Calculated properties

(0001) alpha-quartz GeO2 surface (No. 154), t_film = 7.6 Å | WC (remark: doubtful: it includes the strain energy of another functional's geometry) | surface energy 0.78 J/m2
(001) YNbO4 surface (No. 13), t_film = 10.5 Å | r2SCAN | surface energy 1.07 J/m2
AgAuCuSn (P3m1), (11-20) surface, 6.3 Å film | PBEsol | surface energy 0.84 J/m2
(110) zinc-blende GaN surface (No. 216), t_film = 6.4 Å | LDA (remark: doubtful: it includes the strain energy of another functional's geometry) | surface energy 2.04 J/m2
(010) TiSi surface (No. 65), t_film = 4.1 Å | PW91 (remark: doubtful: it includes the strain energy of another functional's geometry) | surface energy 0.97 J/m2
(110) B2 HfRu surface, t_film = 9.1 Å | PET-MAD-S 1.6 (machine-learned potential) | surface energy 2.61 J/m2
(11-20) wurtzite CdTe surface (No. 186), t_film = 11.7 Å | PBEsol (remark: doubtful: it includes the strain energy of another functional's geometry) | surface energy 0.23 J/m2
(11-20) Si2CGe surface (No. 156), t_film = 5.3 Å | PET-OMat-S (machine-learned potential) | surface energy 1.01 J/m2
(100) TiIrSi2 surface (No. 31), t_film = 5.9 Å | PBE | surface energy 1.38 J/m2
(100) PaSb2 surface (No. 129), t_film = 6.4 Å | r2SCAN | surface energy 1.13 J/m2
(100) IrCoGeSi surface (No. 4), t_film = 9.3 Å | revPBE (remark: doubtful: it includes the strain energy of another functional's geometry) | surface energy 1.36 J/m2
(100) Ca2CuO2Cl2 surface (No. 139), t_film = 5.7 Å | PBEsol | surface energy 0.94 J/m2